DFT results

| Formula | Functional | Multiplicity of the electronic ground state |
|---|---|---|
| gaseous Ir(SiH3)Cl2 | ωB97M-V//ωB97X-D3(BJ) | 3 |